First-principles data

When a (110)-oriented film of ordered Mg0.5Zn0.5O (t_film ≈ 8 Å, surface ∥ parent {100}_cubic, outermost Zn → Sn) is calculated with DFT-PBEsol, the electron affinity is 2.80 eV. We ran DFT-PBE on a (110)-oriented Mg2CdZnO4 surface [P4mm] (thickness t = 11.0 Å) and found that its electron affinity is 3.31 eV. We ran DFT-PBE on a (010)-oriented α-tin(II) sulfide surface [Pnma] (thickness t = 10.1 Å) and found that its electron affinity is 4.18 eV. In the lab, SnS (Pnma) shows an electron affinity of 3.65 eV (single crystal, 300 K, XPS and IPES). When a sheet of HfSSe [P3m1] (3 layers) is calculated with HSE06@PBE, the electron affinity is 4.77 eV. When a (11-20)-oriented CuPt-ordered GaP0.5As0.5 surface (thickness t = 5.9 Å) is calculated with HSEsol, the electron affinity is 4.82 eV. When a (001)-oriented tetragonal barium dioxide surface [I4/mmm] (thickness t = 13.5 Å) is calculated with optB86b-vdW, the electron affinity is 2.16 eV. We ran DFT (LDA) on a (100)-oriented NaAg4Br5 surface [C2/m] (thickness t = 12.0 Å) and found that its electron affinity is 5.43 eV. When a 2D form of ZnSiCl6 is calculated with DFT-PBE, the electron affinity is 3.78 eV. We ran DFT-r2SCAN on the (10-11) surface of ilmenite NiTiO3 [R-3] (8.4 Å film) and found that its electron affinity is 4.56 eV. When a sheet of SnPtS2Se2 [C2/m] (2 layers) is calculated with r²SCAN+rVV10+SOC, the electron affinity is 4.92 eV. We ran revPBE on a (11-20)-oriented Si3GeSn2 surface [P3m1] (6.3 Å layer with hydrogen surface passivation) and found that its electron affinity is 3.23 eV. When a 2D form of GaTeCl [Pnnm] (2L) is calculated with r²SCAN+D3(BJ), the electron affinity is 4.19 eV. When the (100) surface of In2Al2S5O [C2] (18.1 Å film) is calculated with HSE06@PBE, the electron affinity is 4.48 eV. We ran revPBE on a (11-20)-oriented ordered Ga0.5Al0.5P surface [P3m1] (thickness t = 11.5 Å) and found that its electron affinity is 3.94 eV. When a (11-20)-oriented InGaS3 surface [R3c] (thickness t = 12.7 Å) is calculated with DFT-PBEsol, the electron affinity is 5.17 eV. When a 2D form of SnGeSSe [Pmc2_1] (1 monolayer) is calculated with DFT (LDA) (remark: doubtful), the electron affinity is 3.92 eV.